V3Ni2 intermetallic (No. 139), uniaxial strain ε = -1% along [001]; DFT (r2SCAN); mean density of states in a window of roughly ±0.2 eV centred on EF: 0.890 states/eV per atom; strain energy per atom: 1.182 meV/atom; σ (uniaxial, tension positive): -3.110 GPa
BaCoSO (P21/m); hybrid DFT (HSE06); magnetic moment per atom: 0.00 μB/atom